Relaxed structures from a DFT study of an adlayer of CH3CH(CH2)CH3 on Al-terminated NiAl(100)

They can include metastable forms and reference structures, such as a clean host or a free molecule. Learned potentials proposed many of the starting structures, and made any amorphous part.

A slab (Al48C20H45Ni36), relaxed in rev-vdW-DF2 with the first 48 atoms held:
149
Lattice="10.3862 0 0 -3.9947 9.5872 0 0 0 27.5" pbc="T T F"
Al 1.997 0.4 6
Al 5.992 1.198 6
Al -0.399 1.997 6
Al 3.595 2.796 6
Al 7.59 3.595 6
Al 1.198 4.394 6
Al 5.193 5.193 6
Al -1.198 5.992 6
Al 2.796 6.791 6
Al 6.791 7.59 6
Al 0.399 8.389 6
Al 4.394 9.188 6
Ni 0 0 7.44
Ni 3.995 0.799 7.44
Ni 7.989 1.598 7.44
Ni 1.598 2.397 7.44
Ni 5.593 3.196 7.44
Ni -0.799 3.995 7.44
Ni 3.196 4.794 7.44
Ni 7.19 5.593 7.44
Ni 0.799 6.392 7.44
Ni 4.794 7.19 7.44
Ni -1.598 7.989 7.44
Ni 2.397 8.788 7.44
Al 1.997 0.4 8.881
Al 5.992 1.198 8.881
Al -0.399 1.997 8.881
Al 3.595 2.796 8.881
Al 7.59 3.595 8.881
Al 1.198 4.394 8.881
Al 5.193 5.193 8.881
Al -1.198 5.992 8.881
Al 2.796 6.791 8.881
Al 6.791 7.59 8.881
Al 0.399 8.389 8.881
Al 4.394 9.188 8.881
Ni 0 0 10.321
Ni 3.995 0.799 10.321
Ni 7.989 1.598 10.321
Ni 1.598 2.397 10.321
Ni 5.593 3.196 10.321
Ni -0.799 3.995 10.321
Ni 3.196 4.794 10.321
Ni 7.19 5.593 10.321
Ni 0.799 6.392 10.321
Ni 4.794 7.19 10.321
Ni -1.598 7.989 10.321
Ni 2.397 8.788 10.321
Al 5.167 5.176 11.743
Al -1.215 5.998 11.745
Al 2.789 6.819 11.735
Al 6.801 7.582 11.734
Al 0.429 8.389 11.744
Al 1.994 0.44 11.786
Al 5.993 1.201 11.781
Al -0.407 1.992 11.77
Al 3.606 2.799 11.753
Al 7.62 3.556 11.785
Al 1.168 4.354 11.752
Al 4.406 9.218 11.789
Ni 3.04 4.812 13.186
Ni 7.151 5.489 13.195
Ni 0.79 6.293 13.199
Ni 4.789 7.244 13.202
Ni -1.567 8.088 13.195
Ni 4.01 0.795 13.257
Ni 1.603 2.414 13.338
Ni 5.698 3.131 13.295
Ni -0.775 4.022 13.299
Ni 2.471 8.901 13.306
Ni -3.968 9.567 13.278
Ni 7.925 1.558 13.393
Al -0.412 1.988 14.503
Al 3.64 2.856 14.471
Al 5.096 5.182 14.451
Al -1.235 6.061 14.492
Al 2.784 6.827 14.459
Al 6.828 7.509 14.459
Al 0.45 8.326 14.471
Al 2.031 0.367 14.812
Al 7.654 3.624 14.76
Al 4.477 9.136 14.841
Al 5.931 1.209 14.892
Al 1.175 4.438 14.883
H 4.181 1.086 16.658
C 7.389 3.885 16.719
H 2.878 4.631 16.726
H 5.678 6.554 16.699
C 1.729 0.453 16.822
C 5.258 0.905 16.822
H -0.607 2.441 16.824
C 1.795 4.418 16.847
H 6.759 4.788 16.797
C 4.158 9.002 16.845
H 0.624 0.427 16.894
H -1.449 7.289 16.872
H 3.136 8.596 16.908
H 1.343 9.388 16.878
H 6.741 3.058 17.015
H 0.736 7.011 17
H 1.983 1.502 17.07
H 1.761 3.343 17.105
H 8.042 0.465 17.16
H -1.204 4.842 17.336
H 4.123 6.314 17.513
H 4.833 3.49 17.646
C 5.117 6.77 17.626
C 8.542 4.021 17.711
H 2.351 7.076 17.733
C -0.999 2.757 17.814
H -2.943 7.383 17.816
C -1.886 7.668 17.812
H 6.044 8.684 17.801
C 1.327 6.711 17.881
C 5.029 8.273 17.877
C -1.673 9.172 17.949
H -0.585 9.321 17.932
C 1.304 5.204 18.078
C 5.617 1.508 18.202
H 6.683 1.783 18.215
H 8.791 1.92 18.205
H 0.264 4.93 18.277
H 5.626 6.244 18.449
C 4.772 2.757 18.464
H -0.129 2.881 18.476
H 3.716 2.466 18.564
H -1.398 7.132 18.641
H 0.914 7.235 18.756
C 8.069 4.396 19.125
H 7.439 5.295 19.117
H 3.16 5.07 19.242
H 1.936 9.171 19.195
C 1.819 0.071 19.318
C 2.09 4.83 19.344
C 4.574 8.505 19.325
C 5.442 0.545 19.386
H 5.069 3.265 19.396
H -3.269 9.562 19.4
H 2.067 1.132 19.478
H 3.615 8.005 19.529
H 4.45 9.576 19.549
H 4.385 0.357 19.61
H 7.481 3.573 19.562
H 2.009 3.754 19.561
H -1.462 4.585 19.797
H 5.313 8.093 20.032
H -1.727 9.078 20.142
H 1.702 5.38 20.218
H 5.896 0.979 20.292

A slab (Al48C20H45Ni36), relaxed in rev-vdW-DF2 with the first 48 atoms held:
149
Lattice="10.3862 0 0 -3.9947 9.5872 0 0 0 27.5" pbc="T T F"
Al 1.997 0.4 6
Al 5.992 1.198 6
Al -0.399 1.997 6
Al 3.595 2.796 6
Al 7.59 3.595 6
Al 1.198 4.394 6
Al 5.193 5.193 6
Al -1.198 5.992 6
Al 2.796 6.791 6
Al 6.791 7.59 6
Al 0.399 8.389 6
Al 4.394 9.188 6
Ni 0 0 7.44
Ni 3.995 0.799 7.44
Ni 7.989 1.598 7.44
Ni 1.598 2.397 7.44
Ni 5.593 3.196 7.44
Ni -0.799 3.995 7.44
Ni 3.196 4.794 7.44
Ni 7.19 5.593 7.44
Ni 0.799 6.392 7.44
Ni 4.794 7.19 7.44
Ni -1.598 7.989 7.44
Ni 2.397 8.788 7.44
Al 1.997 0.4 8.881
Al 5.992 1.198 8.881
Al -0.399 1.997 8.881
Al 3.595 2.796 8.881
Al 7.59 3.595 8.881
Al 1.198 4.394 8.881
Al 5.193 5.193 8.881
Al -1.198 5.992 8.881
Al 2.796 6.791 8.881
Al 6.791 7.59 8.881
Al 0.399 8.389 8.881
Al 4.394 9.188 8.881
Ni 0 0 10.321
Ni 3.995 0.799 10.321
Ni 7.989 1.598 10.321
Ni 1.598 2.397 10.321
Ni 5.593 3.196 10.321
Ni -0.799 3.995 10.321
Ni 3.196 4.794 10.321
Ni 7.19 5.593 10.321
Ni 0.799 6.392 10.321
Ni 4.794 7.19 10.321
Ni -1.598 7.989 10.321
Ni 2.397 8.788 10.321
Al 5.974 1.207 11.732
Al 3.609 2.776 11.741
Al 5.185 5.236 11.741
Al 2.83 6.796 11.75
Al 0.39 8.348 11.739
Al 1.941 0.397 11.776
Al -0.402 1.983 11.777
Al 7.629 3.618 11.776
Al 1.178 4.347 11.756
Al -1.197 6.009 11.763
Al 6.791 7.6 11.789
Al 4.419 9.211 11.794
Ni 3.886 0.696 13.17
Ni 7.946 1.614 13.246
Ni 5.673 3.305 13.167
Ni 3.128 4.728 13.2
Ni 0.893 6.255 13.21
Ni 2.424 8.817 13.204
Ni 1.627 2.375 13.28
Ni -0.787 4.014 13.306
Ni 7.184 5.622 13.278
Ni 4.887 7.335 13.34
Ni -1.721 8.08 13.334
Ni 6.395 9.523 13.423
Al 5.881 1.231 14.448
Al 0.422 8.29 14.447
Al -0.417 1.994 14.526
Al 3.691 2.768 14.484
Al 5.12 5.235 14.471
Al -1.154 6.053 14.489
Al 2.848 6.785 14.481
Al 1.994 0.473 14.85
Al 7.588 3.577 14.776
Al 1.231 4.344 14.795
Al 4.297 9.239 14.816
Al 6.833 7.504 14.953
H 3.799 0.35 16.487
H 6.127 4.475 16.625
C 2.724 0.373 16.735
H 7.535 1.033 16.727
C 7.156 4.055 16.703
H 1.529 8.277 16.659
C 8.033 0.051 16.78
H 3.835 4.364 16.785
C 1.076 4.587 16.795
H 7.806 4.937 16.838
H 0.081 5.064 16.907
H 2.216 6.388 17.014
H 5.424 7.622 16.963
C 6.524 7.704 16.962
H 9.046 0.278 17.146
H 6.727 8.773 17.128
H -1.5 8.968 17.144
H 2.579 2.432 17.306
H 0.958 3.606 17.279
H 5.473 0.282 17.437
H 9.243 2.568 17.358
H -1.311 6.697 17.477
C 2.086 5.436 17.576
C 1.801 8.83 17.578
H 0.354 1.264 17.721
H 6.737 2.227 17.748
C 3.468 4.813 17.726
C 2.521 1.451 17.809
H 3.657 7.768 17.819
C 3.296 8.812 17.843
C 7.249 3.181 17.96
H 4.205 5.567 18.047
H 6.689 5.873 18.025
C 7.006 6.905 18.185
C 8.715 2.918 18.258
C -1.871 6.89 18.409
H 1.212 8.405 18.403
C 1.156 1.333 18.468
H 4.58 1.728 18.529
H 3.455 4.017 18.483
H -1.183 3.853 18.574
H -1.511 7.85 18.814
C 3.59 1.441 18.909
H 0.623 6.328 18.949
C 1.572 5.78 18.981
H 1.113 0.424 19.087
H 0.944 2.193 19.121
H 8.854 2.172 19.052
H 5.555 4.053 19.073
H -1.597 6.11 19.138
C 6.59 3.731 19.236
C 3.523 9.352 19.265
H 3.675 0.442 19.366
H 7.005 0.729 19.396
H 5.224 7.215 19.424
H 1.404 4.847 19.546
H 2.303 6.383 19.544
C 6.315 7.337 19.486
H 4.589 9.501 19.48
H 3.327 2.149 19.714
H 7.155 4.577 19.651
H 6.522 8.389 19.731
H 6.577 2.945 20.01
H 3.115 8.659 20.019
H 6.67 6.727 20.333

A slab (Al48C20H45Ni36), relaxed in rev-vdW-DF2 with the first 48 atoms held:
149
Lattice="10.3862 0 0 -3.9947 9.5872 0 0 0 27.5" pbc="T T F"
Al 1.997 0.4 6
Al 5.992 1.198 6
Al -0.399 1.997 6
Al 3.595 2.796 6
Al 7.59 3.595 6
Al 1.198 4.394 6
Al 5.193 5.193 6
Al -1.198 5.992 6
Al 2.796 6.791 6
Al 6.791 7.59 6
Al 0.399 8.389 6
Al 4.394 9.188 6
Ni 0 0 7.44
Ni 3.995 0.799 7.44
Ni 7.989 1.598 7.44
Ni 1.598 2.397 7.44
Ni 5.593 3.196 7.44
Ni -0.799 3.995 7.44
Ni 3.196 4.794 7.44
Ni 7.19 5.593 7.44
Ni 0.799 6.392 7.44
Ni 4.794 7.19 7.44
Ni -1.598 7.989 7.44
Ni 2.397 8.788 7.44
Al 1.997 0.4 8.881
Al 5.992 1.198 8.881
Al -0.399 1.997 8.881
Al 3.595 2.796 8.881
Al 7.59 3.595 8.881
Al 1.198 4.394 8.881
Al 5.193 5.193 8.881
Al -1.198 5.992 8.881
Al 2.796 6.791 8.881
Al 6.791 7.59 8.881
Al 0.399 8.389 8.881
Al 4.394 9.188 8.881
Ni 0 0 10.321
Ni 3.995 0.799 10.321
Ni 7.989 1.598 10.321
Ni 1.598 2.397 10.321
Ni 5.593 3.196 10.321
Ni -0.799 3.995 10.321
Ni 3.196 4.794 10.321
Ni 7.19 5.593 10.321
Ni 0.799 6.392 10.321
Ni 4.794 7.19 10.321
Ni -1.598 7.989 10.321
Ni 2.397 8.788 10.321
Al -0.404 1.963 11.747
Al 3.579 2.763 11.749
Al 7.595 3.62 11.727
Al 5.175 5.186 11.737
Al -1.189 6.019 11.745
Al 2.024 0.394 11.818
Al 5.937 1.168 11.767
Al 1.197 4.383 11.764
Al 2.812 6.814 11.755
Al 6.845 7.628 11.773
Al 0.382 8.385 11.818
Al 4.402 9.192 11.756
Ni 7.855 1.633 13.163
Ni 5.593 3.156 13.175
Ni -0.747 4.001 13.195
Ni 3.127 4.749 13.216
Ni 7.156 5.661 13.19
Ni 4.923 7.201 13.187
Ni 1.553 2.352 13.287
Ni 0.836 6.396 13.25
Ni 2.33 8.839 13.327
Ni 3.988 0.697 13.441
Ni -3.845 9.51 13.38
Ni -1.575 8.079 13.451
Al -0.516 1.958 14.454
Al 3.594 2.788 14.481
Al 7.603 3.667 14.482
Al 5.162 5.141 14.496
Al -1.209 5.978 14.46
Al 2.911 6.802 14.486
Al 4.411 9.205 14.455
Al 1.196 4.395 14.742
Al 6.033 1.272 14.764
Al 6.785 7.501 14.845
Al 0.488 8.307 14.915
Al 2.025 0.444 15.016
C 5.937 1.705 16.721
C 0.697 4.224 16.693
H 8.668 1.219 16.786
H 5.016 2.321 16.773
H 0.383 3.168 16.789
H -0.26 4.767 16.797
H 0.393 6.709 16.808
C 6.306 7.424 16.812
H 5.255 7.773 16.84
H 0.433 0.778 16.877
H -1.973 5.688 16.917
C 0.344 7.808 16.886
C 1.533 0.838 16.992
H 1.74 1.916 17.031
H 3.537 4.815 16.986
H 7.271 3.367 17.055
H -0.719 8.018 17.082
H 3.047 8.659 17.082
H 5.669 0.768 17.218
H 5.947 5.308 17.172
H 6.89 8.221 17.286
H 3.178 3.156 17.503
C 7.003 2.411 17.564
C 8.286 1.611 17.746
C 6.439 6.166 17.686
H 2.919 6.998 17.674
C 3.041 4.214 17.767
C 1.571 4.605 17.893
H 1.563 5.699 17.943
C 7.906 5.821 17.89
C 2.67 8.044 17.914
C 1.171 8.247 18.11
H 9.077 2.229 18.195
H 1.01 9.322 18.245
H -1.758 8.798 18.27
C 1.899 0.252 18.385
H 8.118 0.746 18.405
H 3.855 1.248 18.395
H -1.962 6.638 18.414
H 8.051 4.9 18.472
H 3.579 4.386 18.712
H 3.235 8.317 18.82
H 5.551 3.38 18.891
H 6.232 9.266 18.923
C 6.445 2.747 18.954
H 4.702 6.572 18.963
C 3.023 1.032 19.075
C 5.77 6.339 19.058
H 0.838 3.012 19.183
C 0.939 4.104 19.196
C 0.701 0.208 19.349
H -0.069 4.526 19.327
C 0.705 7.637 19.445
H 6.158 1.813 19.467
H 2.652 1.994 19.451
H 0.927 6.568 19.531
H 0.366 1.219 19.619
H 7.191 3.254 19.587
H 6.247 7.162 19.61
H -0.377 7.764 19.59
H 5.869 5.43 19.669
H 3.416 0.476 19.939
H 1.541 4.377 20.08
H 1.214 8.144 20.283
H -3.008 9.286 20.285

A slab (Al48C24H54Ni36), relaxed in rev-vdW-DF2 with the first 48 atoms held:
162
Lattice="10.3862 0 0 -3.9947 9.5872 0 0 0 27.5" pbc="T T F"
Al 1.997 0.4 6
Al 5.992 1.198 6
Al -0.399 1.997 6
Al 3.595 2.796 6
Al 7.59 3.595 6
Al 1.198 4.394 6
Al 5.193 5.193 6
Al -1.198 5.992 6
Al 2.796 6.791 6
Al 6.791 7.59 6
Al 0.399 8.389 6
Al 4.394 9.188 6
Ni 0 0 7.44
Ni 3.995 0.799 7.44
Ni 7.989 1.598 7.44
Ni 1.598 2.397 7.44
Ni 5.593 3.196 7.44
Ni -0.799 3.995 7.44
Ni 3.196 4.794 7.44
Ni 7.19 5.593 7.44
Ni 0.799 6.392 7.44
Ni 4.794 7.19 7.44
Ni -1.598 7.989 7.44
Ni 2.397 8.788 7.44
Al 1.997 0.4 8.881
Al 5.992 1.198 8.881
Al -0.399 1.997 8.881
Al 3.595 2.796 8.881
Al 7.59 3.595 8.881
Al 1.198 4.394 8.881
Al 5.193 5.193 8.881
Al -1.198 5.992 8.881
Al 2.796 6.791 8.881
Al 6.791 7.59 8.881
Al 0.399 8.389 8.881
Al 4.394 9.188 8.881
Ni 0 0 10.321
Ni 3.995 0.799 10.321
Ni 7.989 1.598 10.321
Ni 1.598 2.397 10.321
Ni 5.593 3.196 10.321
Ni -0.799 3.995 10.321
Ni 3.196 4.794 10.321
Ni 7.19 5.593 10.321
Ni 0.799 6.392 10.321
Ni 4.794 7.19 10.321
Ni -1.598 7.989 10.321
Ni 2.397 8.788 10.321
Al 2.026 0.386 11.746
Al -0.419 1.993 11.735
Al 3.612 2.798 11.733
Al 1.197 4.358 11.702
Al 2.787 6.824 11.721
Al 6.792 7.577 11.737
Al 0.427 8.393 11.729
Al 5.984 1.239 11.772
Al 7.565 3.584 11.786
Al 5.208 5.173 11.781
Al -1.264 5.996 11.761
Al 4.431 9.205 11.793
Ni 0.702 6.299 13.117
Ni 4.032 0.803 13.241
Ni 1.622 2.266 13.216
Ni -0.902 4.037 13.247
Ni 3.224 4.843 13.18
Ni 4.796 7.145 13.216
Ni -1.566 8.035 13.231
Ni 2.475 8.947 13.233
Ni 7.874 1.635 13.345
Ni -3.869 9.563 13.27
Ni 5.628 3.221 13.368
Ni 7.125 5.498 13.357
Al -0.427 1.987 14.409
Al 3.577 2.822 14.435
Al 1.2 4.328 14.379
Al 2.711 6.854 14.409
Al 0.491 8.335 14.431
Al 6.803 7.543 14.46
Al -1.185 6.041 14.668
Al 4.488 9.17 14.665
Al 2.142 0.379 14.845
Al 5.954 1.164 14.89
Al 7.613 3.596 14.851
Al 5.055 5.207 14.898
H 0.229 4.255 16.316
H 1.834 5.125 16.299
H -3.231 8.157 16.444
H -0.448 2.444 16.511
H 1.879 2.082 16.587
C -0.978 6.461 16.633
H 3.762 7.768 16.627
C 4.275 8.753 16.626
H 4.576 0.144 16.74
H 3.455 4.486 16.69
H -1.132 7.551 16.671
H 0.756 0.793 16.811
C 1.832 0.996 16.807
H 6.019 6.771 16.774
C 5.303 0.974 16.862
H 4.65 1.869 16.865
C 7.451 3.729 16.878
C 0.954 4.841 16.912
C 4.499 4.769 16.901
H 6.995 4.715 17.025
H 3.51 9.46 16.956
H 6.667 2.999 17.129
H 5.001 3.807 17.068
H -1.86 6.035 17.132
H 8.603 1.476 17.169
C 6.468 7.685 17.189
H 1.003 6.936 17.273
C 9.325 2.257 17.42
C 0.283 6.117 17.447
H 9.957 0.087 17.515
C 5.441 8.724 17.611
H 1.338 4.149 17.668
H -1.083 4.347 17.734
C 8.617 3.511 17.836
H 4.351 6.619 17.996
H 7.149 7.382 17.986
C 2.385 0.877 18.249
H 7.006 1.113 18.227
H 3.417 1.216 18.17
H -0.366 1.893 18.176
C 4.485 5.563 18.244
H 2.369 8.254 18.174
C 5.945 0.829 18.28
H -1.126 8.327 18.294
H 6.673 5.587 18.632
H 2.354 5.512 18.717
C 1.856 8.985 18.808
H 1.527 2.823 18.888
H 0.803 8.7 18.871
C -1.584 9.097 18.918
H 5.109 2.737 19
C 0.014 6.038 18.981
C 3.303 5.2 19.148
C 5.721 5.426 19.138
C 5.054 8.706 19.105
H -1.033 6.28 19.213
H -2.594 8.77 19.189
C 1.713 1.814 19.273
C 8.333 3.411 19.347
H 3.268 4.119 19.347
H 8.575 0.078 19.367
C 5.328 1.728 19.368
H 0.21 5.036 19.384
H 4.352 7.914 19.381
H 0.645 6.737 19.546
H 0.758 1.402 19.636
H 7.652 2.586 19.581
H 5.755 4.425 19.584
H 5.944 8.6 19.744
H 4.402 1.303 19.773
H 7.914 4.332 19.765
H 2.281 8.913 19.822
H -1.108 3.213 19.878
H -1.018 9.152 19.862
H 5.658 6.144 19.97
H 3.396 5.711 20.121
H 6.016 1.817 20.224
H 2.361 1.917 20.16

A slab (Al48C24H54Ni36), relaxed in rev-vdW-DF2 with the first 48 atoms held:
162
Lattice="10.3862 0 0 -3.9947 9.5872 0 0 0 27.5" pbc="T T F"
Al 1.997 0.4 6
Al 5.992 1.198 6
Al -0.399 1.997 6
Al 3.595 2.796 6
Al 7.59 3.595 6
Al 1.198 4.394 6
Al 5.193 5.193 6
Al -1.198 5.992 6
Al 2.796 6.791 6
Al 6.791 7.59 6
Al 0.399 8.389 6
Al 4.394 9.188 6
Ni 0 0 7.44
Ni 3.995 0.799 7.44
Ni 7.989 1.598 7.44
Ni 1.598 2.397 7.44
Ni 5.593 3.196 7.44
Ni -0.799 3.995 7.44
Ni 3.196 4.794 7.44
Ni 7.19 5.593 7.44
Ni 0.799 6.392 7.44
Ni 4.794 7.19 7.44
Ni -1.598 7.989 7.44
Ni 2.397 8.788 7.44
Al 1.997 0.4 8.881
Al 5.992 1.198 8.881
Al -0.399 1.997 8.881
Al 3.595 2.796 8.881
Al 7.59 3.595 8.881
Al 1.198 4.394 8.881
Al 5.193 5.193 8.881
Al -1.198 5.992 8.881
Al 2.796 6.791 8.881
Al 6.791 7.59 8.881
Al 0.399 8.389 8.881
Al 4.394 9.188 8.881
Ni 0 0 10.321
Ni 3.995 0.799 10.321
Ni 7.989 1.598 10.321
Ni 1.598 2.397 10.321
Ni 5.593 3.196 10.321
Ni -0.799 3.995 10.321
Ni 3.196 4.794 10.321
Ni 7.19 5.593 10.321
Ni 0.799 6.392 10.321
Ni 4.794 7.19 10.321
Ni -1.598 7.989 10.321
Ni 2.397 8.788 10.321
Al -0.409 2 11.748
Al 1.177 4.364 11.698
Al 5.214 5.178 11.729
Al 2.775 6.817 11.719
Al 6.798 7.576 11.718
Al 0.417 8.419 11.742
Al 2.03 0.395 11.77
Al 5.986 1.211 11.791
Al 3.635 2.79 11.779
Al 7.562 3.551 11.789
Al -1.245 5.985 11.756
Al 4.407 9.239 11.784
Ni 3.175 4.794 13.145
Ni 0.697 6.348 13.13
Ni 1.689 2.325 13.235
Ni 4.761 7.234 13.151
Ni -1.575 8.009 13.246
Ni -3.908 9.567 13.226
Ni 4.021 0.868 13.35
Ni -0.948 4.008 13.28
Ni 7.242 5.47 13.331
Ni 2.461 8.899 13.271
Ni 7.865 1.611 13.414
Ni 5.649 3.12 13.398
Al -0.396 1.987 14.421
Al 1.146 4.349 14.357
Al 5.17 5.227 14.415
Al 2.713 6.786 14.428
Al 6.797 7.541 14.415
Al 0.443 8.353 14.45
Al 3.601 2.947 14.738
Al -1.164 6.021 14.706
Al 4.484 9.159 14.726
Al 2.05 0.408 14.818
Al 5.909 1.101 14.958
Al 7.596 3.566 14.984
H 1.446 4.464 16.283
H 4.82 5.965 16.273
H 6.253 7.036 16.367
H 1.355 2.018 16.534
H 1.35 8.884 16.593
H 0.368 0.63 16.685
C 1.422 0.937 16.74
C 3.625 3.287 16.743
H -0.172 3.791 16.711
C -1.045 6.2 16.705
H 3.72 7.74 16.688
H -3.008 8.396 16.698
C 4.301 8.689 16.694
H 8.084 2.05 16.832
C 5.298 0.38 16.866
H 4.222 0.612 16.858
H -1.269 7.255 16.894
C 7.568 3.016 17.015
H 5.805 4.64 17.029
H 2.774 2.733 17.127
H 4.511 2.724 17.07
C 0.656 4.413 17.073
H 2.875 5.308 17.076
H -1.901 5.631 17.095
C 6.605 7.752 17.133
H 3.593 9.435 17.057
H 6.515 2.714 17.151
C 4.961 5.324 17.176
H 1.017 6.518 17.184
C 3.659 4.629 17.463
C 0.213 5.811 17.478
C 5.445 8.572 17.703
H 9.82 0.002 17.857
H 1.174 3.877 17.872
H 7.116 7.122 17.863
H 5.233 6.033 17.956
H 2.932 1.375 18.135
H -0.983 8.49 18.099
C 1.987 0.827 18.187
H -1.289 3.968 18.172
C 5.848 0.456 18.331
H 6.9 0.76 18.283
C 8.128 3.517 18.378
H 2.322 7.907 18.421
H 7.222 5.512 18.635
C -1.629 9.061 18.772
H 8.877 1.515 18.867
H 0.669 2.448 18.92
H 5.29 2.491 18.906
C 3.437 4.522 18.985
C 0.08 5.89 19.018
H -2.498 8.453 19.043
C 1.81 8.676 19.015
H 4.377 7.253 19.135
C 5.03 8.134 19.121
H 2.57 3.898 19.237
C 7.325 4.56 19.16
H 0.778 8.355 19.166
C 1.151 1.53 19.267
C 5.191 1.467 19.272
H -0.563 6.723 19.328
H 4.13 1.267 19.444
C 8.414 2.374 19.365
H 6.319 4.196 19.406
H -0.355 4.974 19.438
H 3.272 5.517 19.427
H 4.304 4.081 19.493
H 1.062 6.023 19.491
H 4.479 8.944 19.62
H 0.361 0.869 19.65
H 5.914 7.909 19.741
H -1.073 9.227 19.708
H 7.503 2.034 19.869
H 2.29 8.716 20.007
H 1.792 1.785 20.129
H 7.834 4.771 20.114
H 9.103 2.721 20.152
H 5.679 1.418 20.259

A slab (Al48C24H54Ni36), relaxed in rev-vdW-DF2 with the first 48 atoms held:
162
Lattice="10.3862 0 0 -3.9947 9.5872 0 0 0 27.5" pbc="T T F"
Al 1.997 0.4 6
Al 5.992 1.198 6
Al -0.399 1.997 6
Al 3.595 2.796 6
Al 7.59 3.595 6
Al 1.198 4.394 6
Al 5.193 5.193 6
Al -1.198 5.992 6
Al 2.796 6.791 6
Al 6.791 7.59 6
Al 0.399 8.389 6
Al 4.394 9.188 6
Ni 0 0 7.44
Ni 3.995 0.799 7.44
Ni 7.989 1.598 7.44
Ni 1.598 2.397 7.44
Ni 5.593 3.196 7.44
Ni -0.799 3.995 7.44
Ni 3.196 4.794 7.44
Ni 7.19 5.593 7.44
Ni 0.799 6.392 7.44
Ni 4.794 7.19 7.44
Ni -1.598 7.989 7.44
Ni 2.397 8.788 7.44
Al 1.997 0.4 8.881
Al 5.992 1.198 8.881
Al -0.399 1.997 8.881
Al 3.595 2.796 8.881
Al 7.59 3.595 8.881
Al 1.198 4.394 8.881
Al 5.193 5.193 8.881
Al -1.198 5.992 8.881
Al 2.796 6.791 8.881
Al 6.791 7.59 8.881
Al 0.399 8.389 8.881
Al 4.394 9.188 8.881
Ni 0 0 10.321
Ni 3.995 0.799 10.321
Ni 7.989 1.598 10.321
Ni 1.598 2.397 10.321
Ni 5.593 3.196 10.321
Ni -0.799 3.995 10.321
Ni 3.196 4.794 10.321
Ni 7.19 5.593 10.321
Ni 0.799 6.392 10.321
Ni 4.794 7.19 10.321
Ni -1.598 7.989 10.321
Ni 2.397 8.788 10.321
Al 1.185 4.362 11.699
Al 5.2 5.179 11.724
Al -1.228 6.008 11.735
Al 2.784 6.811 11.724
Al 6.798 7.589 11.717
Al 0.421 8.425 11.741
Al 2.028 0.407 11.779
Al 5.98 1.199 11.799
Al -0.401 1.992 11.75
Al 3.619 2.777 11.783
Al 7.557 3.537 11.786
Al 4.41 9.242 11.786
Ni 0.721 6.36 13.127
Ni 4.771 7.255 13.146
Ni -0.91 4.04 13.203
Ni 3.172 4.761 13.155
Ni 7.23 5.509 13.225
Ni -1.573 8.034 13.231
Ni 1.691 2.308 13.304
Ni 2.477 8.873 13.286
Ni -3.901 9.569 13.259
Ni 4.014 0.879 13.394
Ni 7.853 1.565 13.428
Ni 5.595 3.129 13.352
Al -0.42 1.995 14.422
Al 1.137 4.356 14.366
Al 5.17 5.251 14.409
Al 2.742 6.764 14.441
Al 6.802 7.527 14.426
Al 0.457 8.354 14.442
Al -1.179 6.04 14.665
Al 3.603 2.974 14.818
Al 7.609 3.577 14.791
Al 4.493 9.139 14.776
Al 2.066 0.376 14.879
Al 5.926 1.118 14.979
H 1.536 4.472 16.237
H -0.21 3.957 16.369
H 6.178 6.942 16.507
H 1.294 1.865 16.621
H 5.122 5.43 16.633
C -0.927 6.389 16.642
H 3.83 7.532 16.614
H 1.343 8.925 16.588
H 0.45 0.381 16.731
H -0.912 7.49 16.719
C 4.268 8.549 16.72
C 1.46 0.791 16.825
C 3.594 3.261 16.847
C 7.306 3.866 16.762
H 7.034 4.928 16.788
C 5.319 0.411 16.904
H 4.248 0.67 16.898
H 6.362 3.313 16.916
C 0.63 4.43 16.893
H -2.994 8.14 17.011
H 4.528 2.765 17.145
H 3.442 9.167 17.065
H 2.807 2.583 17.172
H 2.744 5.244 17.237
H -1.846 6.083 17.161
H 1.142 6.484 17.165
H 7.954 1.52 17.276
H -0.759 2.036 17.308
C 6.509 7.586 17.342
C 0.283 5.827 17.403
H 0.97 3.733 17.664
C 3.478 4.549 17.673
C 4.76 5.307 17.675
C 5.37 8.515 17.786
H 5.783 9.526 17.832
C 8.674 2.111 17.85
C 8.215 3.555 17.944
H -1.293 4.187 17.861
H 4.617 6.298 18.088
H 6.849 6.891 18.121
H 5.546 4.795 18.234
C 1.974 0.723 18.297
H 2.935 1.248 18.281
H -1.151 8.302 18.292
C 5.842 0.405 18.381
H 6.909 0.642 18.383
H 2.267 7.849 18.43
H 8.818 1.649 18.836
H 5.183 2.42 18.923
C 0.111 5.821 18.945
C -1.727 8.96 18.943
H 0.725 2.438 18.977
H 0.661 8.304 19.024
C 1.708 8.603 19
C 3.104 4.33 19.15
C 4.916 8.286 19.247
H -2.638 8.433 19.245
C 5.219 1.413 19.345
C 1.102 1.471 19.327
H 2.134 3.846 19.292
C 7.641 3.919 19.322
H -0.194 4.835 19.319
H -0.658 6.535 19.267
H 7.451 5.003 19.398
H 4.265 7.418 19.402
H 1.044 6.08 19.457
H 0.232 0.87 19.624
H 4.2 1.136 19.644
H 6.708 3.395 19.552
H 4.363 9.163 19.612
H 3.859 3.711 19.652
H 3.074 5.296 19.681
H 5.792 8.158 19.902
H -1.147 9.123 19.865
H 2.082 8.592 20.038
H 8.366 3.662 20.113
H 1.694 1.652 20.24
H 5.822 1.453 20.267
